DFT results

With mTASK, we obtain for TiRuSi [Pnma] an electronic DOS in a window of about ±0.4 eV centered on the Fermi energy of 0.289 states/eV per atom.